When a Ta2O5(010) slab (No. 65) (slab thickness = 13.1 Å) is calculated with DFT-PBE, the electron affinity is 4.6 eV. In experiments on Ta2O5 (phase not stated), the electron affinity is 3.3 eV.
We ran DFT-PBE on a BiSb3S2Te4(010) slab (No. 8) (slab thickness = 6.3 Å) (remark: doubtful: the cells may differ in a second way, such as a distortion that only some of them made, so their differences needn't come from the stated change) and found that its surface energy is 0.3 J/m².